Computed values

Calculations on NH4NaLi2Lu3Be2F17 (No. 146) with an optimally tuned hybrid (PBE-based) yield a tuned SR EXX fraction of 45.5 % and a Wannier function spread (tuning orbital) of 0.58 Å².
With an optimally tuned hybrid (PBE-based), we obtain for Cd3GeO5 (No. 129) a tuned SR EXX fraction of 19.7 % and a Wannier function spread (tuning orbital) of 1.19 Å².